Calculations on an oxygen atom occupying a fluorine lattice site (O$_{\mathrm{F}}$) in lead(II) fluoride (Immm, no. 71) (12.5% O doping, +1.6% biaxial strain in the (110) plane) with HSE06@PBE yield a calculated widest gap near the Fermi level of 3.068 eV, a calculated gap between filled and empty levels of 1.256 eV, a net spin moment of the cell of 1 μB and a largest spin moment on one atom of 0.244 μB. Experimentally, undoped PbF2 (phase not stated) has a band gap of 5.8 eV (300 K).
Calculations on a sheet of BiSbI6 (R3) (3 layers) with PBE+D3(BJ) yield a cleavage energy of 0.2 J/m2.
Calculations on La$_{2}$YScO$_{6}$ (Pm, no. 6) with PBE0 yield a calculated band gap of 5.6 eV.
Calculations on a neutral O vacancy (next to 1 Al and 1 Ga) in In2GaAlO6 (R3) (40-atom cell, from the pure elements) with SevenNet-0 (machine-learned potential) yield a defect formation energy of 4.6 eV.
With r2SCAN+D4, we obtain for C substituting for N (site 1 of 2) in beta-Si3N4 (P63/m) (1 in 16) a calculated widest gap near the Fermi level of 2.573 eV and a calculated gap between filled and empty levels of 1.181 eV. In experiments on undoped Si3N4 (c (cubic), Fd-3m), the band gap is 4.8 eV.
Calculations on MnZnSe$_{2}$ (P3m1, no. 156) with PBEsol yield a net moment of 1.2 μB/atom.
Calculations on a (110) slab of RuFe (Pm$\bar{3}$m, no. 221) (t$_{film}$ = 6.3 Å) with MACE-MPA-0 (machine-learned potential) yield a surface energy of 2.2 J/m2.
With PBEsol, we obtain for the (110) surface of B2 NiMn (Pm-3m) (4.1 Å film) a surface energy of 2.0 J/m2.
Calculations on the (11-20) surface of MgZn3O4 (P3m1) (6.5 Å film) with PBEsol yield a surface energy of 1.1 J/m2.
Calculations on the (11-20) surface of LiScS2 (R-3m) (3.7 Å film) with PET-OMat-S+D3(BJ) (machine-learned potential) yield a surface energy of 0.9 J/m2.
Calculations on a (11$\bar{2}$0) slab of BeZn$_{3}$S$_{3}$Se (R3m, no. 160) (t$_{film}$ = 7.5 Å) with PBEsol yield a surface energy of 0.4 J/m2.
Calculations on GaAl$_{4}$P$_{5}$ (I$\bar{4}$, no. 82) with GFN1-xTB (tight binding) yield a bulk modulus of 64 GPa.
With PBE, we obtain for the (11-20) surface of Cd2Zn3S3Se2 (R3m) (3.9 Å film) an ionization energy of 5.9 eV.
With r2SCAN+rVV10, we obtain for a (11$\bar{2}$0) slab of MoRuN$_{2}$ (P6$_{3}$/mmc, no. 194) (t$_{film}$ = 7.1 Å) a calculated band gap of 0.0 eV.
Calculations on a (11$\bar{2}$0) slab of yttrium orthoaluminate (R$\bar{3}$c, no. 167) (t$_{film}$ = 10.6 Å) with RPBE (remark: doubtful: it includes the strain energy of another functional's geometry) yield a surface energy of 1.1 J/m2.
Calculations on In$_{3}$GaO$_{6}$ (R3, no. 146) with HSE06 yield a calculated band gap of 3.0 eV.